InSb2Te4 (R-3m) | PBEsol + SOC | superconducting gap 0.87 meV | gap spread 19 % | London penetration depth 70 nm | coherence length 70 nm | Sommerfeld coefficient with phonon enhancement 18 mJ/(K² mol of formula units) | states of both spins at Fermi level 0.57 per eV per atom
Hf2YN3 (P-3m1) | PBEsol + SOC | superconducting gap 0.42 meV | gap spread 40 % | London penetration depth 36 nm | coherence length 300 nm | Sommerfeld coefficient with phonon enhancement 5.5 mJ/(K² mol of formula units) | states of both spins at Fermi level 0.25 per eV per atom
NiV3Hf2 (R-3m) | PBEsol + SOC | superconducting gap 0.30 meV | gap spread 39 % | London penetration depth 79 nm | coherence length 110 nm | Sommerfeld coefficient with phonon enhancement 20 mJ/(K² mol of formula units) | states of both spins at Fermi level 0.94 per eV per atom
Ge5Te6 (R-3m) | DFT-r2SCAN | superconducting gap 0.62 meV | gap spread 38 % | London penetration depth 88 nm | coherence length 73 nm | Sommerfeld coefficient with phonon enhancement 30 mJ/(K² mol of formula units) | states of both spins at Fermi level 0.62 per eV per atom
Pd2ThSi2 (I4/mmm) | DFT-r2SCAN | superconducting gap 0.042 meV | London penetration depth 47 nm | coherence length 2200 nm | Sommerfeld coefficient with phonon enhancement 7.0 mJ/(K² mol of formula units) | states of both spins at Fermi level 0.43 per eV per atom | plasma energy 4.9 eV
LaTe2 (Pma2) | PBEsol + SOC | superconducting gap 0.15 meV | gap spread 130 % | London penetration depth 55 nm | coherence length 960 nm | Sommerfeld coefficient with phonon enhancement 2.3 mJ/(K² mol of formula units) | states of both spins at Fermi level 0.21 per eV per atom
CuPdLa2Ge4 (Amm2) | DFT-r2SCAN | superconducting gap 0.095 meV | London penetration depth 72 nm | coherence length 770 nm | Sommerfeld coefficient with phonon enhancement 9.0 mJ/(K² mol of formula units) | states of both spins at Fermi level 0.32 per eV per atom | plasma energy 3.3 eV
Ru2CaSiP (I4mm) | DFT-r2SCAN | superconducting gap 0.057 meV | London penetration depth 58 nm | coherence length 1100 nm | Sommerfeld coefficient with phonon enhancement 9.3 mJ/(K² mol of formula units) | states of both spins at Fermi level 0.56 per eV per atom | plasma energy 4.0 eV
Au6La2Si3 (P-62m) | PBEsol + SOC | superconducting gap 0.095 meV | London penetration depth 78 nm | coherence length 600 nm | Sommerfeld coefficient with phonon enhancement 17 mJ/(K² mol of formula units) | states of both spins at Fermi level 0.43 per eV per atom | plasma energy 3.1 eV
Al2AgPtLa (P4/nmm) | DFT-r2SCAN | superconducting gap 0.21 meV | gap spread 31 % | London penetration depth 55 nm | coherence length 330 nm | Sommerfeld coefficient with phonon enhancement 11 mJ/(K² mol of formula units) | states of both spins at Fermi level 0.58 per eV per atom
NiCoLaAs2 (P4/nmm) | DFT-r2SCAN | superconducting gap 0.089 meV | gap spread 140 % | London penetration depth 62 nm | coherence length 710 nm | Sommerfeld coefficient with phonon enhancement 8.4 mJ/(K² mol of formula units) | states of both spins at Fermi level 0.49 per eV per atom
PtRhSb2 (P-3m1) | PBEsol + SOC | superconducting gap 0.33 meV | gap spread 52 % | London penetration depth 43 nm | coherence length 290 nm | Sommerfeld coefficient with phonon enhancement 7.1 mJ/(K² mol of formula units) | states of both spins at Fermi level 0.46 per eV per atom
Hf4C3N (Pm-3m) | DFT-r2SCAN | superconducting gap 0.021 meV | London penetration depth 45 nm | coherence length 6400 nm | Sommerfeld coefficient with phonon enhancement 4.1 mJ/(K² mol of formula units) | states of both spins at Fermi level 0.16 per eV per atom | plasma energy 5.0 eV
Nb10Si6C (P-31m) | DFT-r2SCAN | superconducting gap 0.20 meV | gap spread 31 % | London penetration depth 71 nm | coherence length 260 nm | Sommerfeld coefficient with phonon enhancement 29 mJ/(K² mol of formula units) | states of both spins at Fermi level 0.49 per eV per atom
Nb5Ge (Cmmm) | DFT-r2SCAN | superconducting gap 0.33 meV | gap spread 43 % | London penetration depth 66 nm | coherence length 150 nm | Sommerfeld coefficient with phonon enhancement 15 mJ/(K² mol of formula units) | states of both spins at Fermi level 0.68 per eV per atom
WTa3 (Immm) | PBEsol + SOC | superconducting gap 0.20 meV | gap spread 45 % | London penetration depth 36 nm | coherence length 390 nm | Sommerfeld coefficient with phonon enhancement 13 mJ/(K² mol of formula units) | states of both spins at Fermi level 0.93 per eV per atom